Calculated properties

| Formula | Symmetry | Case | Method | Remark | Surface energy [J/m2] |
|---|---|---|---|---|---|
| ordered W0.8Mo0.2(0001) surface | #166 | 9.1 Å thick film | PW91 | doubtful: it includes the strain energy of another functional's geometry | 3.45 |
| hexagonal gadolinium sesquioxide(0001) surface | - | 17.5 Å thick film | PBEsol | - | 0.87 |
| L12 MnNi3 | Pm-3m | (111) surface, 4.0 Å film | LDA | doubtful: it includes the strain energy of another functional's geometry | 3.02 |
| chalcopyrite copper aluminum selenide(110) surface | - | 5.9 Å thick film | PBEsol | - | 0.41 |